| formula | case | theory | remark | segregation energy from a substitutional site in bulk Rh (negative if bound) (most stable site) [eV] |
|---|---|---|---|---|
| aluminum impurity at the CSL Σ9 (221)[1-10] symmetric tilt boundary in fcc rhodium | Γ = 1/0.87 atoms/nm² | DFT-PBEsol | the same calculation in r2SCAN missed its lab check | -0.08 |